First-principles data

compound  space group  case  theory  intraband plasma frequency [eV]
Zr₃Se  P4₂/n, no. 86  -  r²SCAN+D4, from the optical spectrum  1.44
TaGeSi  P3212  -  r²SCAN, from the optical spectrum  3.66
U2RuGa8  P4/mmm  -  r²SCAN, from the optical spectrum  3.23
La₄GeSbTe₂  P2/m, no. 10  wavelength: 633, thickness: 10  PBEsol, from the optical spectrum  3.04
MnAu₈  I4/mmm, no. 139  -  r²SCAN+rVV10, from the optical spectrum  6.08
CaYSi₂  Amm2, no. 38  -  r²SCAN, from the optical spectrum  3.26
Hf₄SiN₂  Cmcm, no. 63  -  r²SCAN, from the optical spectrum  2.89
Pd₁₃Se₂  P1̄, no. 2  -  r²SCAN, from the optical spectrum  2.83